Calculated properties

1. dehydrated amorphous SiO2 surface exposing strained silicon atoms and bearing 1.4 free OH groups per square nanometer, intact adsorbed NMe3, adsorption density 0.69 nm⁻²: r²SCAN on r²SCAN+rVV10 geometries (remark: one small patch, and a learned potential made the glass; the surface is metastable, as it has a lower form) ΔE_vac relative to the adsorbate-free surface -1.14 eV
2. gaseous nPr, name: propyl radical: binary-encounter-Bethe (BEB) theory on Hartree-Fock orbitals with an ωB97M-V threshold (remark: not checked against measurements) electron impact energy at maximum σ_ion 74 eV
3. the gas-phase dissociative electron attachment e⁻ + Co(CO)(NO)(PH3) → Co(CO)(PH3) + NO⁻: CCSD(T)//ωB97X-D3(BJ) (remark: not checked against measurements; some of this molecule's thresholds have a large triples correction) 0 K thermochemical limit for the reaction 1.84 eV
4. one N atom replacing one O atom in amorphous In-Ga-Zn oxide (In:Ga:Zn atomic ratio 1:3:2), charge +1, as N bonded to an O, with O bonded to Ga at 1.99 Å, Zn at 2.02 Å, and N bonded to Zn at 1.88 Å, Ga at 1.90 Å, Zn at 2.08 Å: DFT-r2SCAN (remark: a learned potential made the glass) bond length d(O-N) 1.478 Å, highest harmonic wavenumber of the defect with the host atoms frozen 848 cm-1, Bader charge on that O atom -0.87 e, Bader charge on that N atom -0.87 e
5. InGaZnO4 (amorphous), Zn atom (bonded to 4 O; 3.48 Å from the defect) at an O vacancy holding one H (charge +1; as H on metal; the missing O was bonded to 3 In; nearest metals In at 2.0 Å, In at 2.1 Å, In at 2.3 Å, Zn at 3.1 Å and In at 3.1 Å): DFT-r2SCAN (remark: not checked against measurements; a learned potential made the glass; without the cell's charged background, about 0.2 eV higher per unit of positive charge; with the core hole its sign may differ) Zn 1s binding energy shift in the initial-state approximation, relative to the Zn mean in the pristine film 0.41 eV, Zn 1s binding energy shift in the initial-state approximation, relative to the same atom without the defect -0.07 eV
6. the gas-phase oxidative addition Rh(C2H4)Cp + H2 → RhH2(C2H4)Cp: ωB97M-V//ωB97X-D3(BJ) (remark: this method missed its lab check on activation energies) relative enthalpy ΔH of the singlet TS in step 2 of 2 at 298 K (separated reactants as zero) -65.6 kJ/mol
7. initially bare Si0.5Ge0.5(100), with buckled dimers (p(2×2)), after adsorbing 8.2 Br per nm², reaction 1/2 Br2(g) → Br(surface), 1.23 nm² cell: rev-vdW-DF2//r²SCAN+rVV10 (remark: r2SCAN+rVV10 missed its lab check on metals; a rebuilt layer, which a real surface needn't reach; one random arrangement of the alloy) mean energy of reaction for building up this coverage from zero -1.70 eV, incremental reaction energy, averaged from 6.5 per nm² up to this coverage -0.72 eV
8. the gas-phase reaction AlH2Me → AlH + CH4: CCSD(T)//PBE0-D3(BJ) (remark: not checked against measurements) reaction enthalpy at 298 K 106.0 kJ/mol
9. pair of neutral Be and P atoms in vacuum, lowest electronic state found, classical scattering, repulsive part of the potential, vs. center-of-mass energy: scalar-relativistic PBE0 (remark: not checked against measurements) transport cross-section σ_tr at E = 100 eV 1.62 Å², transport cross-section σ_tr at E = 300 eV 0.773 Å², transport cross-section σ_tr at E = 1000 eV 0.300 Å², transport cross-section σ_tr at E = 3000 eV 0.0969 Å²
10. wurtzite-structure Al0.67Sc0.33N with 8.33% of its cation sites occupied by Lu, relaxed lattice parameters and positions (zero stress), one Al28Sc16Lu4N48 SQS, no configurational averaging: DFT-PBEsol (remark: not checked against measurements) a 3.326 Å, c 4.973 Å
11. the reaction cyclo[CH(SiCl3)CHCHCHCH]* → (Cp)* + SiCl3* on Si-terminated NbSi2(10-12): r²SCAN+rVV10//rev-vdW-DF2 (remark: the same calculation in rev-vdW-DF2 missed its lab check) intrinsic activation energy of the surface step, from the adsorbed reactant 1.72 eV, E_TS relative to the gas-phase reactant 0.16 eV
12. an isolated pair of neutral Be and V atoms, lowest electronic state found, relative to the separate atoms: scalar-relativistic CCSD(T) (remark: not checked against measurements) interaction energy ΔE_int at 0.3 Å 887.4 eV, interaction energy ΔE_int at 0.35 Å 608.4 eV, interaction energy ΔE_int at 0.4 Å 433.2 eV, interaction energy ΔE_int at 0.45 Å 319.4 eV, interaction energy ΔE_int at 0.5 Å 242.1 eV, interaction energy ΔE_int at 0.6 Å 145.4 eV
13. the reaction acac* + N2H4* → Hacac* + NH2NH* on Rh(111), Hacac: acetylacetone (enol), acac: acetylacetonate: harmonic transition-state theory on rev-vdW-DF2 (remark: this method missed its lab check on barriers) log₁₀(k_−1/s⁻¹), reverse step, per site with θ = 1 for each reacting adsorbate, T = 300 °C 9.1
14. amorphous In-Ga oxide (In:Ga = 2:1), In atom (bonded to 5 O at 2.08 to 2.21 Å), defect-free, quenched sample 1: DFT-r2SCAN (remark: such values missed their lab check, which had only other elements; a learned potential made the glass) ¹¹⁵In C_Q 230 MHz, quadrupolar asymmetry 0.64
15. amorphous In-Ga-Zn-O (In:Ga:Zn = 2:1:1), O atom (bonded to 1 In and 2 Ga; 2.85 Å from the defect) at an O vacancy (charge 0; the missing O was bonded to 1 In, 1 Ga and 1 Zn; nearest metals Ga at 1.4 Å, In at 1.8 Å, Zn at 2.0 Å, In at 3.6 Å and In at 3.8 Å): DFT-r2SCAN (remark: such values missed their lab check; a learned potential made the glass) ¹⁷O C_Q 4.96 MHz, quadrupolar asymmetry 0.45
16. adlayer of acac on Si-terminated CoSi2(111), 1.49 nm² cell, acac: acetylacetonate: RPBE//rev-vdW-DF2 (remark: not checked against measurements; the surface itself rearranges; a forced packing, past saturation) Ē_f per adsorbate (θ = 6.1 nm⁻², zero of energy: CH4(g), H2O(g), H2(g)) 8.41 eV